Computed values

PBEsol run on V₂WNb₂C₅ [R-3m] finished: E_form = -0.4 eV/atom